Computed values

Q: What does r²SCAN give for a neutral cadmium self-interstitial (Cd$_{i}$) in Cd$_5$ZnS$_3$Te$_3$ (Cm) (36-atom host supercell) (remark: doubtful)?
A: The total magnetization of the cell is 0.250 Bohr magnetons and the largest on-site spin moment is 0.061 Bohr magnetons.